MgHf5 (P-62m), on the lattice of MgAg5; LDA; calculated energy gap 0.0 eV
Mg4HgPbSe4Te2 (Cm), -3% biaxial strain in the (010) plane; SCAN+rVV10; directionally averaged hole effective mass (harmonic mean) 1.300 m_e